First-principles data

| compound | case | method | remark | result |
|---|---|---|---|---|
| one Ne atom interacting with a free-standing 1H-MoS₂ monolayer containing one V_S on its top face | in its physisorption well on the upper side | r2SCAN+rVV10 | - | magnetic moment from the integrated net spin density 0.00 Bohr magnetons |
| H interstitial inside the layer of free-standing monolayer 2H-WS₂ | - | hybrid DFT (HSE06) | the same atoms are lower as another defect; such sites, shapes and spins missed their lab check | total spin magnetisation (q = +1) 0.0 Bohr magnetons; nearest-neighbour H–W distance in charge state +1 1.86 Å; Bader charge of H for the defect in charge state +1 -0.36 e; total spin magnetisation (q = 0) 1 Bohr magnetons; nearest-neighbour H–W distance in charge state 0 1.82 Å; Bader charge of H for the defect in charge state 0 -0.31 e |
| Si₄O₅N₂ on (001) silicon | Si dangling bond (backed by three Si, a centre of the Pb family) near the interface, 0.9 Å into the Si from interface 1 | hybrid DFT (HSE06) | one site in one model | net spin moment of the cell at charge 0 1 Bohr magnetons; closest-neighbor bond length of the Si atom, to another Si, charge state 0 2.292 Å; atomic charge of Si in the intrinsic atomic orbital basis, charge state 0 -0.13 e; largest local magnetic moment by Hirshfeld analysis, on Si, charge state 0 0.58 Bohr magnetons |
| a Si vacancy near the interface of SiO2 on the polar faces of 4H-SiC | 6.4 Å into the 4H-SiC from interface 2, the C face, (000-1), of 4H-SiC against SiO2, at a site bonded to 4 C | hybrid DFT (HSE06) | one site in one model | net spin moment of the cell at charge -3 1 Bohr magnetons; closest C–C distance across the vacancy at charge -3 3.37 Å; largest local magnetic moment by Hirshfeld analysis, on C, charge state -3 0.54 Bohr magnetons |
| Ge substituting for Sn in free-standing monolayer 1T-SnSe₂ | - | hybrid DFT (HSE06) | such sites, shapes and spins missed their lab check | total spin magnetisation (q = 0) 0.0 Bohr magnetons; nearest-neighbour Ge–Se distance in charge state 0 2.58 Å; Bader charge of Ge for the defect in charge state 0 1.14 e; total spin magnetisation (q = -1) 1 Bohr magnetons; nearest-neighbour Ge–Se distance in charge state -1 2.63 Å; Bader charge of Ge for the defect in charge state -1 1.04 e |
| Cl adatom on free-standing phosphorene | - | hybrid DFT (HSE06) | such sites, shapes and spins missed their lab check | total spin magnetisation (q = +1) 0.0 Bohr magnetons; nearest-neighbour Cl–P distance in charge state +1 2.02 Å; vertical distance of Cl above the outermost atomic plane, charge +1 1.74 Å; Bader charge of Cl for the defect in charge state +1 -0.55 e; total spin magnetisation (q = 0) 1 Bohr magnetons; nearest-neighbour Cl–P distance in charge state 0 2.19 Å |
| SiO₂/Si(110) (model 2) | Si dangling bond (backed by three Si, a centre of the Pb family) near the interface, 1.2 Å into the Si from interface 1 | hybrid DFT (HSE06) | one site in one model | net spin moment of the cell at charge 0 1 Bohr magnetons; closest-neighbor bond length of the Si atom, to another Si, charge state 0 2.357 Å; atomic charge of Si in the intrinsic atomic orbital basis, charge state 0 -0.11 e; largest local magnetic moment by Hirshfeld analysis, on Si, charge state 0 0.56 Bohr magnetons |
| an O vacancy with added NH near the interface of amorphous SiO2 on amorphous InGaZnO4 | 1.3 Å into the amorphous InGaZnO4 from interface 1 | hybrid DFT (HSE06) | one site in one model; the passivant doesn't stay bonded at the defect | net spin moment of the cell at charge +2 0.00 Bohr magnetons |
| an O vacancy near the interface of amorphous Al2O3 on amorphous SiO2 | 5.2 Å into the amorphous Al2O3 from interface 1, at a site bonded to 4 Al | hybrid DFT (HSE06) | one site in one model | net spin moment of the cell at charge 0 0.00 Bohr magnetons; closest Al–Al distance across the vacancy at charge 0 2.73 Å |
| free-standing 2H-phase MoS₂ monolayer with one S atom replaced by OH | - | hybrid DFT (HSE06) | the spin is unsure; such sites, shapes and spins missed their lab check | total spin magnetisation (q = -1) 2 Bohr magnetons |
| Sb on Sn's site beside a vacancy of S in free-standing monolayer 1T-SnS2 | - | hybrid DFT (HSE06) | such sites, shapes and spins missed their lab check | total spin magnetisation (q = 0) 1 Bohr magnetons; nearest-neighbour Sb–S distance in charge state 0 2.50 Å; Bader charge of Sb for the defect in charge state 0 1.27 e; total spin magnetisation (q = -1) 0.0 Bohr magnetons; nearest-neighbour Sb–S distance in charge state -1 2.52 Å; Bader charge of Sb for the defect in charge state -1 1.27 e |
| H interstitial near the amorphous HfO₂/amorphous InGa₃Zn₂O₈ interface | 0.6 Å into the amorphous InGa3Zn2O8 from interface 2, bonded to 1 O at charge +1, bonded to 1 Ga + 1 Hf at charge -1 | hybrid DFT (HSE06) | one site in one model | net spin moment of the cell at charge 0 1 Bohr magnetons; shortest bond distance from the H atom, to a neighbouring Ga, charge state 0 1.612 Å; atomic charge of H in the intrinsic atomic orbital basis, charge state 0 -0.23 e; largest local magnetic moment by Hirshfeld analysis, on O, charge state 0 0.79 Bohr magnetons |
| In on Mo's site in free-standing monolayer 2H-MoSe2 | - | hybrid DFT (HSE06) | may be a broken-symmetry spin state; such sites, shapes and spins missed their lab check | total spin magnetisation (q = -2) 1 Bohr magnetons |
| interstitial H near the interface of HfO2/SiO2 on Si(110) | 1.7 Å into the amorphous SiO2 from interface 4, the lower (110) face of Si against SiO2, bonded to 1 O at charge +1, bonded to 2 Hf at charge -1 | hybrid DFT (HSE06) | one site in one model; its depth differs with its charge | net spin moment of the cell at charge -1 0.00 Bohr magnetons; shortest bond distance from the H atom, to a neighbouring Hf, charge state -1 2.031 Å; atomic charge of H in the intrinsic atomic orbital basis, charge state -1 -0.35 e |
| V_O defect in the interface region of Al₂O₃ on Al₀.₂₅Ga₀.₇₅N(0001) | 1.7 Å into the amorphous Al2O3 from interface 2, the N face, (000-1), of Al0.25Ga0.75N against Al2O3, at a site bonded to 3 Al | hybrid DFT (HSE06) | one site in one model | net spin moment of the cell at charge +2 0.00 Bohr magnetons; closest Al–Al distance across the vacancy at charge +2 3.26 Å |
| an O vacancy with added 2 F near the interface of amorphous HfO2 on amorphous InGaZnO4 | 0.8 Å into the amorphous InGaZnO4 from interface 1 | hybrid DFT (HSE06) | one site in one model | net spin moment of the cell at charge 0 0.00 Bohr magnetons |